First-principles data

r²SCAN predicts that ordered Mg0.4Cd0.6Se0.2Te0.8 [R3m] (+2.4% biaxial strain in (10-10), no Poisson relaxation) has an energy relative to the unstrained cell of 10.63 meV/atom and a mean in-plane stress, positive in tension of 2.026 GPa.
GGA-PBEsol gives stannite-type Cu2ZnGeSe4 (uniaxial strain ∥ [100]: -1.2%) an energy relative to the unstrained cell of 0.459 meV/atom and a uniaxial stress, positive in tension of -0.574 GPa.